{"formula": "Ru substituting for Al at the asymmetric 35.4° grain boundary (1 -4 1)/(-11 -4 5) (Σ27) in CsCl-type RuAl", "case": "lowest arrangement found, 1.77 antisite atoms per nm²", "xc": "r2SCAN + Landauer transport", "remark": "this method missed its lab check on pure metals' clean boundaries; includes any change in the boundary's own structure; without spin, though a magnetic state lies lower", "segregation-induced change in GB specific resistance [fΩ m²]": 0.22}
{"formula": "gas-phase reaction Y(iPr-fmd)3 + H2O → Y(OH)(iPr-fmd)2 + HiPr-fmd", "case": "iPr-fmd: N,N'-diisopropylformamidinato", "xc": "transition-state theory on ωB97M-V", "remark": "not checked against measurements; the saddle lies below the separated products; the reactants first form a complex; the barrier from the reactants' complex may be much higher", "log10(k_obs/s⁻¹) under pseudo-first-order conditions, 100 Pa co-reactant, 200 °C": 6.4, "log10(k_obs/s⁻¹) under pseudo-first-order conditions, 100 Pa co-reactant, 300 °C": 6.2, "log10(k_obs/s⁻¹) under pseudo-first-order conditions, 100 Pa co-reactant, 400 °C": 5.7}
{"formula": "pyrrole adsorbed on bare β-Mo2N(001)", "case": "molecular adsorbate, areal density 0.69 nm⁻²", "xc": "rev-vdW-DF2", "remark": "the same calculation in r2SCAN+rVV10 missed its lab check; the surface is metastable, as it has a lower form", "E_ads (negative for stable adsorption) [eV]": -1.87}
{"formula": "reaction CH2C* → CH2* + C* on N-terminated ε-TaN(10-11)", "xc": "r2SCAN+rVV10//rev-vdW-DF2", "remark": "the same calculation in rev-vdW-DF2 missed its lab check", "activation barrier relative to the adsorbed reactant [eV]": 2.09}
{"formula": "amorphous Al2O3 with 7.2 OH per nm²", "case": "full inhibitor layer of hexafluoroacetylacetone (enol) (bound by Hhfac + OH* → C5HO2F6* + H2O), 1.11 nm² cell, 2.7 molecules per nm²", "xc": "r2SCAN+rVV10", "remark": "this method missed its lab check on layers' densities and losses; one patch of a glass that a learned potential made; the slab has a lower form", "mean reaction energy, ΔE_rxn, per molecule [eV]": -0.64, "re-adsorption reaction energy of the least strongly bound molecule [eV]": 0.00}
{"formula": "Si–Cl bond cleavage by F⁻ in Si(SiH3)3–Cl (a cluster model of halogen-etched silicon) in aqueous solution", "case": "plus 6 explicit H2O, etchant conc. 1 M, proceeding associatively", "xc": "ωB97M-V/SMD//B3LYP-D4", "remark": "this method missed its lab check; the change with temperature is unreliable; rough, as its top isn't a saddle", "Δ‡G at 80 °C (greatest increase from the reactants or any preceding local minimum) [kJ mol⁻¹]": 52.0, "log10 of the reaction rate per bond in 1/s from the Eyring equation at 80 °C with 1 M etchant": 5.2}
{"formula": "dissociative attachment process e + MoOCl4 → Cl⁻ + MoOCl3 in the gas phase", "xc": "ωB97M-V//ωB97X-D3(BJ)", "remark": "not checked against measurements", "thermodynamic threshold energy at 0 K [eV]": -1.76}
{"formula": "second transition state in the aqueous cleavage of the Si-O bond of Si(OH)2-O in the ring Si(OH)2O(Si(OH)2O)3 (a cluster model of SiO2) by acid hydrolysis with H3O⁺", "case": "3 further explicit waters, etchant at 1 mol/L, associative path; at this point: H transfer", "xc": "B3LYP-D4/C-PCM", "length of the Si–O bond to the leaving group [Å]": 1.842, "unsigned wavenumber of the imaginary mode [cm-1]": 560}
{"formula": "a-Al2O3/a-Si3N4 stack", "case": "Si atom (bonded to 4 N at 1.72 to 1.91 Å; 4.4 Å into the amorphous Si3N4 from the interface) in a stack", "xc": "PBEsol ΔSCF on HSE06 geometries", "remark": "atoms' shifts narrowly missed their lab check; one small model of the interface; the frozen core made Si's shifts 12% too large in test molecules", "silicon 2p binding energy minus its average over the interior of the amorphous Si3N4 layer [eV]": 0.38, "initial-state Si 2p CLS (vs. a-Si3N4 interior average) [eV]": 0.45, "electronic relaxation contribution to the Si 2p BE shift from the average over interior silicon atoms of the amorphous Si3N4 [eV]": -0.07}
{"formula": "bare β-Si3N4 (0001) surface", "case": "surface N atom (bonded to 2 Si, and to Si of the adsorbate; 0.1 Å below the adsorbate-free surface's top heavy atom) beside reacted SiMe3Cl (split into C3H8Si (on N and Si), H (on N) and Cl (on Si)), at a coverage of 0.67/nm²", "xc": "r2SCAN ΔSCF on r2SCAN+rVV10 geometries", "remark": "its lab check passed, but had no case like this; the surface is metastable, as it has a lower form; other products may be lower", "N 1s BE (vs. E_vac of the adsorbate-free surface, one-point calibration to experiment) [eV]": 402.97, "N 1s BE shift from the substrate signal [eV]": 0.33, "initial-state contribution to the N 1s core-level shift relative to the substrate peak [eV]": 0.30, "N 1s XPS shift due to final-state effects, measured from the substrate's own peak [eV]": 0.03}
{"formula": "non-crystalline In-Ga oxide of metal composition In:Ga = 1:1", "case": "O atom (bonded to 1 In and 3 Ga; 2.74 Å from the defect) at interstitial H (charge -1; as a hydroxyl; nearest metals Ga at 2.4 Å, Ga at 2.4 Å, Ga at 2.6 Å, In at 2.9 Å and In at 3.1 Å)", "xc": "HSE06 on r2SCAN geometries", "remark": "such values missed their lab check; a learned potential made the glass; it may ionize in a larger cell; metals trap two of the electrons, and in HSE06 such forms are almost never as stable as charge +1; includes a lasting rearrangement of the glass", "¹⁷O quadrupole coupling C_Q (eQV_zz/h) [MHz]": -3.47}
{"formula": "CHNH on tetragonal MoSi2(112) with Si termination", "xc": "rev-vdW-DF2", "shortest C-Si distance (adsorbate C, surface Si) [Å]": 1.92, "shortest C-Mo distance (adsorbate C, surface Mo) [Å]": 2.32, "shortest N-Si distance (adsorbate N, surface Si) [Å]": 1.74, "internal C-H bond length of the adsorbate [Å]": 1.10, "internal C-N bond length of the adsorbate [Å]": 1.42, "internal N-H bond length of the adsorbate [Å]": 1.02}
{"formula": "loss of one H atom from adsorbed CH2CC to the Ni(111) surface, leaving CHCC* and H*", "xc": "harmonic transition-state theory on rev-vdW-DF2", "remark": "this method missed its lab check on barriers", "log10 of the rate constant of the forward reaction in s⁻¹ at 200 °C": 4.3, "log10 of the rate constant of the forward reaction in s⁻¹ at 300 °C": 5.8, "log10 of the rate constant of the forward reaction in s⁻¹ at 400 °C": 6.9, "log10 of the reverse rate coefficient in s⁻¹ per surface site at 300 °C, for unit coverages of the reacting species": 6.6}
{"formula": "gas-phase dissociation Si(tBu)Cl2⁺ → SiCl2⁺ + tBu", "xc": "ωB97M-V//ωB97X-D3(BJ)", "remark": "not checked against measurements", "fragmentation energy at 0 K [eV]": 4.27}
{"formula": "monoclinic HfO2", "sg": "P2_1/c, No. 14", "case": "complex formed by a silicon dopant on a hafnium site and the nitrogen interstitial, lowest formation energy configuration for each q", "xc": "HSE06", "remark": "a charge isn't stable at this strain; not checked against measurements", "ΔE_form (+2% biaxial strain, (001) plane, q = +1, E_F at VBM) [meV]": -6}
{"formula": "Al3O3N in the amorphous state", "case": "one H2 molecule, site of lowest insertion energy in one supercell, nearest atom of the unperturbed glass 2.21 Å from its center, tightest contact H–Al 2.21 Å", "xc": "PBE0-D3(BJ) on r2SCAN+rVV10 geometries", "remark": "not checked against measurements; a learned potential made the glass; for the intact gas, which may also react with the glass", "incorporation energy E_inc (free-gas reference, negative means bound) [eV]": 0.26}
{"formula": "bare NiSi(010), in the setting Pnma, whose b is the shortest axis", "case": "C atom (bonded to 3 H and N; one of 6 alike) of intact adsorbed SiH(NMe2)3, coverage 0.89 per nm²", "xc": "r2SCAN ΔSCF on r2SCAN+rVV10 geometries", "remark": "not checked against measurements; the thin slab distorts; the surface is metastable, as it has a lower form; at best metastable, as a reacted form is lower", "initial-state part of the C 1s shift (relative to C bonded to 3 H and N in gaseous SiH(NMe2)3, after adding the adsorbate-free surface's work function) [eV]": 1.47}
{"formula": "W (110), bare", "case": "reaction Ta(NMe2)5 → Ta(NMe2)4* + NMe2* (Ta(NMe2)5 = pentakis(dimethylamido)tantalum), 1.13 nm² periodic slab, gas held at 10 Pa", "xc": "transition-state theory on r2SCAN+rVV10", "remark": "this method missed its lab check on sticking probabilities; the adsorbed molecule has a nearly broken bond", "log10 of net reaction events per site per second at 150 °C, disregarding competing reactions": 4.1, "log10 of net reaction events per site per second at 250 °C, disregarding competing reactions": 4.1, "log10 of net reaction events per site per second at 350 °C, disregarding competing reactions": 4.0, "log10 of net reaction events per site per second at 450 °C, disregarding competing reactions": 4.0}
{"formula": "Si0.5Ge0.5(100)-(2×1) with its dimer atoms each bearing one H", "case": "etch step (*Ge)(*GeH)(*Si)SiH + Cl2(g) → (*Ge)(*Si)SiHCl + *GeHCl (Cl2 breaking the Si-Ge dimer bond), initial bond lengths at one Si site: Si–H 1.49 Å, Si–Si 2.36 Å, Si–Ge 2.40 and 2.45 Å, cell area 1.22 nm²", "xc": "transition-state theory on rev-vdW-DF2//r2SCAN+rVV10", "remark": "r2SCAN+rVV10 missed its lab check on barriers; a lower path may exist; one random arrangement of the alloy", "log10 of the rate in s⁻¹ at which a free site reacts over the barrier with the gas at 1 Torr, 25 °C": 3.5, "log10 of the rate in s⁻¹ at which a free site reacts over the barrier with the gas at 1 Torr, 250 °C": 3.3, "log10 of the rate in s⁻¹ at which a free site reacts over the barrier with the gas at 1 Torr, 600 °C": 3.3, "log10 of the first-order rate constant in s⁻¹ for reaction of the adsorbed reactant at 25 °C": 9.3, "log10 of the first-order rate constant in s⁻¹ for reaction of the adsorbed reactant at 250 °C": 10.6, "log10 of the first-order rate constant in s⁻¹ for reaction of the adsorbed reactant at 600 °C": 11.4}
{"formula": "Ge", "case": "tin interstitial, in the lowest-energy configuration along its migration path", "xc": "PBEsol", "remark": "a rival form or path lies close; the same calculation in r2SCAN missed its lab check", "relaxation volume of the defect with charge +2, electron chemical potential at the VBM [Å^3]": 34.7, "relaxation volume ΔV_rel of the +2 charge state, Fermi energy at the conduction band edge [Å^3]": 48.8}
{"formula": "Hf0.5Zr0.5O2 in the tetragonal P42/nmc phase with 6.25% cerium substitution on the cation sublattice", "case": "epitaxially strained to the (111) plane of the polar phase at +1% biaxial strain, in its own lowest-energy orientation, single Hf15Zr15Ce2O64 SQS", "xc": "PBEsol", "remark": "the same calculation in r2SCAN+rVV10 missed its lab check", "energy referenced to the polar Pca21 film [meV per formula unit]": 35.7}
{"formula": "CuAl2", "sg": "I4/mcm", "case": "free-standing 3.11 nm thick (110) film, 29 atomic layers, both faces Al-terminated and cut 1.35 Å above the next Al layer", "xc": "RPBE on rescaled r2SCAN geometries", "density of states at the Fermi level [states/(eV atom)]": 0.364}
{"formula": "H-elimination step cyclo[CCHCHCHCHCH]* → cyclo[CCCHCHCHCH]* + H* on an Ir(211) slab", "xc": "optB88-vdW//rev-vdW-DF2", "remark": "the same calculation in rev-vdW-DF2 missed its lab check", "activation barrier relative to the adsorbed reactant [eV]": 1.03}
{"formula": "(001) silicon with a Si4O5N2 overlayer", "case": "Si dangling bond (backed by three Si, a model of the Pb1 centre) near the interface, 1.0 Å into the Si from interface 2, total charge 0, reaction: Si-H + H2O → Si-OH + H2", "xc": "RPBE + transition-state theory with a kT/h prefactor", "remark": "one path at one site in one model; the bonds that change differ from those named; not checked against measurements", "log₁₀ of the forward reaction rate (s⁻¹) including zero-point energy at 125 °C": -10.9, "log₁₀ of the forward reaction rate (s⁻¹) including zero-point energy at 400 °C": -1.0}
{"formula": "amorphous SiO2 with 4.1 OH per nm²", "case": "etch step (*O)3SiF + HF(g) + H2O(g) → (*O)2SiF2 + *OH + H2O(g) (HF breaking the Si-O back bond, with H2O as the proton's relay), at a site where one Si atom starts bonded to F at 1.59, O at 1.60, O at 1.62, O at 1.63 Å, 1.45 nm² cell", "xc": "HSE06-D3(BJ)//r2SCAN+rVV10", "remark": "not checked against measurements; one patch of a glass that a learned potential made; one site of one small amorphous model; the reference surface relaxed to a lower form; the surface is metastable, as it has a lower form", "E_coads of both molecules before reaction (negative if bound) [eV]": -1.27, "overall reaction energy, separated reactants to separated products [eV]": -1.01, "best-site net reaction energy including product desorption, relative to the separated reactants [eV]": -1.54, "ΔE_rxn (separated reactants → adsorbed products, before desorption) [eV]": -1.59}
{"formula": "partially Cl-substituted Si(100)-(2×1):H (one H per dimer atom, 5.1 H nm⁻² exchanged for Cl)", "case": "simulation cell with a 1.18 nm² cross-section parallel to the surface", "xc": "HSE06//r2SCAN+rVV10", "remark": "r2SCAN+rVV10 missed its lab check on level shifts", "ΔE_vac vs. the unmodified surface (referenced to the potential deep in the slab) [eV]": 0.97}
{"formula": "one oxygen atom introduced into the amorphous Ir45Ta55 structure", "case": "averaged over cells, excluding ZPE", "xc": "PBEsol on rescaled r2SCAN geometries", "remark": "not checked against measurements; for H in metallic glasses such barriers are mostly above the measured ones; a learned potential made the glass", "activation energy for permeation per atom relative to triplet O2 gas [eV]": -1.54}
{"formula": "the gas-phase dissociation SnF2(OH)2 → SnF(OH)2 + F", "xc": "PBE0-D3(BJ)//ωB97X-D3(BJ)", "remark": "not checked against measurements", "bond strength (BDE, 0 K) [eV]": 4.54}
{"formula": "2H-CaGe2", "case": "structure optimized with r2SCAN", "xc": "r2SCAN", "ballistic conductance per unit area across the (0001) plane [×10¹⁵ S/m²]": 0.0556, "ballistic conductance per unit area across the (10-10) plane [×10¹⁵ S/m²]": 0.0692, "ballistic conductance per unit area across the (11-20) plane [×10¹⁵ S/m²]": 0.0698, "ballistic conductance per unit area across the (10-11) plane [×10¹⁵ S/m²]": 0.0691}
{"formula": "O6Pb2TiZr", "sg": "R3m, No. 160", "case": "niobium dopant on a titanium site", "xc": "r2SCAN", "net atomic charge of Nb from Bader analysis, defect charge state +1 [e]": 2.89}
{"formula": "slab model of the tetragonal ZrO2 (110) surface (P42/nmc, free-standing, 6 cation layers)", "case": "hkl in the 3.6 × 3.6 × 5.2 Å cell setting, 2 HCl/26 Å² adsorbed on each face", "xc": "r2SCAN on r2SCAN+rVV10 geometries", "remark": "not checked against measurements", "bulk energy difference ΔE, parent phase minus monoclinic (P21/c) phase [meV per cation]": 79.8}
{"formula": "gas-phase DEA reaction CoHF2 + e⁻ → CoF2⁻ + H", "xc": "ωB97M-V//ωB97X-D3(BJ)", "remark": "not checked against measurements", "thermodynamic threshold energy at 0 K [eV]": -0.75}